{"compound": "tetragonal Hf3TaRu2", "space_group": "P4/mmm, No. 123", "system": "Ru_Ta^0 center, supercell size: 24 atoms", "method": "HSE03", "DOS near E_F (about ±0.4 eV) [states/eV per atom]": 0.518}
{"compound": "Ta3Mo5C4N4", "space_group": "Cm", "system": "B substituting for C (site 3 of 3), 1 in 8", "method": "DFT (PBEsol)", "ΔE_sub [eV]": 0.54}